According to harmonic transition-state theory on r2SCAN+rVV10//rev-vdW-DF2, SiHCl3* dissociation into SiHCl2* and Cl* on the Si-terminated (112) surface of tetragonal WSi2 with 6.4 preadsorbed Br atoms per nm² (supercell area of 1.24 nm²) (remark: the same calculation in rev-vdW-DF2 missed its lab check on clean surfaces' barriers; the surface itself rearranges; the layer rearranges into a higher form than its reference, and a lower one may exist; the layer has a lower arrangement that the search missed; the barrier may be too high, as the path starts above the reactants' lowest state) has a 300 °C reverse rate constant per site at unit coverages, log10(k/s⁻¹) of -4.2.

According to harmonic transition-state theory on rev-vdW-DF2, the surface reaction Si3H8_ads + I_ads → SiH3SiH2SiH2_ads + HI_ads on Si-terminated Mo5Si3(110) (remark: this method missed its lab check on barriers; a bond is so stretched that an adsorbate may be little more than its pieces; only an estimate, as no saddle converged; a reactant or product has no intact minimum) has a 300 °C reverse rate constant per site at unit coverages, log10(k/s⁻¹) of 11.2.

According to harmonic transition-state theory on optB88-vdW//rev-vdW-DF2, the reaction Ni(CH2CHCH2)(Cp)* → Ni(cyclo[CCHCHCHCH])(CH2CHCH2)* + H* on Al-terminated Ni2Al3(10-11) (remark: the same calculation in rev-vdW-DF2 missed its lab check on barriers; an adsorbate's ring lies on the surface, and has nearly left its metal; the path may rise further; only an estimate, as no saddle converged) has a 300 °C reverse rate constant per site at unit coverages, log10(k/s⁻¹) of -11.6.

According to harmonic transition-state theory on optB88-vdW//rev-vdW-DF2, the elementary step H2O2* → 2OH* on the W(110) surface (remark: the same calculation in rev-vdW-DF2 missed its lab check on barriers; no saddle, as the path falls straight to the products; a reactant or product has no intact minimum) has a 300 °C reverse rate constant per site at unit coverages, log10(k/s⁻¹) of -29.8.

At the harmonic transition-state theory on optB88-vdW//rev-vdW-DF2 level, the reaction CO* → C* + O* on Si/Ti-terminated C54-TiSi2(131) (axes a < b < c) (remark: the same calculation in rev-vdW-DF2 missed its lab check on barriers; the surface itself rearranges) shows a 300 °C reverse rate constant per site at unit coverages, log10(k/s⁻¹) of -5.1.

At the harmonic transition-state theory on optB88-vdW//rev-vdW-DF2 level, the dissociation of adsorbed RhF4 into adsorbed RhF3 and F on Al/Rh-terminated RhAl(110) with 7.9 preadsorbed C atoms per nm² (supercell area of 1.01 nm²) (remark: the same calculation in rev-vdW-DF2 missed its lab check on clean surfaces' barriers; the surface itself rearranges; a bond is so stretched that an adsorbate may be little more than its pieces; the layer rearranges into a lower form than its reference; an adsorbed state may be short-lived; the layer rearranges into a higher form than its reference, and a lower one may exist; the layer has a lower arrangement that the search missed; counts from the reactant's rearranged layer; may include a further rebuilding of the surface; the layer is metastable; no saddle was found on the path; further bonds break past the saddle) shows a 300 °C reverse rate constant per site at unit coverages, log10(k/s⁻¹) of -5.8.

According to harmonic transition-state theory on RPBE//rev-vdW-DF2, the reaction Ir(C2H4)2(Cp)* + H* → Ir(C2H4)2* + CpH* on Ir(100) (remark: a bond is so stretched that an adsorbate may be little more than its pieces; only an estimate, as no saddle converged) has a 300 °C reverse rate constant per site at unit coverages, log10(k/s⁻¹) of -14.0.

At the harmonic transition-state theory on optB88-vdW//rev-vdW-DF2 level, the reaction Al(C2H5)(Cp)* → Al(C2H5)* + (Cp)* on Al-terminated NiAl(100) (remark: the same calculation in rev-vdW-DF2 missed its lab check on barriers) shows a 300 °C reverse rate constant per site at unit coverages, log10(k/s⁻¹) of 0.4.